With r2SCAN+rVV10, we obtain for CuInO2 (01-12) [R-3m] covered by BaF2 (110) [Fm-3m] a W_sep of 0.833 J m-2, a minimum atom–atom distance between film and substrate of 2.13 Å and an interfacial dipole energy of -1.18 eV.

With HSE06 with spin–orbit coupling, we obtain for the GaAsSb (Sb content 68.75%)/GaAs interface on In0.235Ga0.765As(110) a conduction band offset ΔE_c (positive if lower in GaAs0.3125Sb0.6875) of -0.256 eV, a valence band offset ΔE_v (positive if lower in GaAs) of 0.772 eV, a calculated E_g(GaAs0.3125Sb0.6875) of 0.456 eV and a calculated E_g(GaAs) of 0.973 eV.

Calculations on ErAl3 [Pm-3m] with r²SCAN yield a bulk elastic modulus of 86 GPa.

With r2SCAN+rVV10 with HSE06 band edges, we obtain for AlN (11-20) [P63mc] grown on HfO2 (100) [P42/nmc] a valence band offset ΔE_v (positive if lower in HfO2) of 1.35 eV and a conduction band offset ΔE_c (positive if lower in HfO2) of 0.691 eV.